Calculated properties

- S3Sb2 (P2_1/m), (0 1 1) surface, S-terminated, with S and S beneath: r²SCAN+rVV10 perpendicular relaxation of the outermost sulfur atoms away from the slab's central plane 0.08 angstrom
- H2KN (P2_1/m), (1 1 0) surface, H-terminated, with H and KN beneath: r²SCAN+rVV10 perpendicular relaxation of the outermost hydrogen atoms away from the slab's central plane 0.31 angstrom
- BLaRh3 (Pm-3m), (1 1 1) surface, terminated by a half-occupied layer of B, with LaRh3 beneath: r²SCAN perpendicular relaxation of the outermost boron atoms away from the slab's central plane -0.26 angstrom
- Mg6Pd (Cmcm), (1 1 1) surface, Mg-terminated, with Mg and Mg beneath: r²SCAN perpendicular relaxation of the outermost magnesium atoms away from the slab's central plane -0.17 angstrom
- SrCa8Sb6 (R-3), (0001) surface, ending in 3 Ca over 3 Sb: r²SCAN+rVV10 perpendicular relaxation of the outermost calcium atoms away from the slab's central plane -0.12 angstrom
- C49 Si2Ti (Cmcm), (1 1 0) surface, Ti-terminated, with Si beneath: r²SCAN perpendicular relaxation of the outermost titanium atoms away from the slab's central plane -0.21 angstrom
- Ir2MnTe6 (C2/m), (0 1 0) surface, Ir2MnTe6-terminated, with Ir2MnTe6 beneath: r²SCAN perpendicular relaxation of the outermost iridium atoms away from the slab's central plane -0.32 angstrom, perpendicular relaxation of the outermost manganese atoms away from the slab's central plane -0.22 angstrom
- C2TaTi (R-3m), (0001) surface, terminated by a half-occupied layer of Ti, with C beneath: r²SCAN perpendicular relaxation of the outermost titanium atoms away from the slab's central plane -0.28 angstrom
- SrAu2Ge2 (I4/mmm), (001) surface, ending in half a plane of Au over Ge: r²SCAN perpendicular relaxation of the outermost gold atoms away from the slab's central plane -0.57 angstrom
- LiTaO3 (Pnma), (001) surface, ending in O (out of 3 O) over half a plane of Li, Ta, 3 O, 2 O (out of 3 O) and Ta: r²SCAN perpendicular relaxation of the outermost oxygen atoms away from the slab's central plane -0.08 angstrom
- post-perovskite Fe2O3 (Cmcm), (0 1 1) surface, O-terminated, with O and O beneath: r²SCAN+U perpendicular relaxation of the outermost oxygen atoms away from the slab's central plane -0.23 angstrom
- B2FeMn2 (P4/mbm), (2 0 1) surface, B-terminated, with Mn beneath: r²SCAN perpendicular relaxation of the outermost boron atoms away from the slab's central plane -0.08 angstrom